| crystal | system | theory | remark | integrated spin density in charge state -1 [μB] | peak single-atom spin from Hirshfeld population analysis, on As, in the -1 charge state [μB] |
|---|---|---|---|---|---|
| normal As-As bond with 2 extra F atoms near the Al2O3/GaAs(001) interface with As termination | 1.0 Å deep in GaAs, interface 1, top As-terminated GaAs(001)/Al2O3 interface | HSE06 | one site in one model; the passivant doesn't stay bonded at the defect; the defect moves or rebonds away from this site | 1 | 0.56 |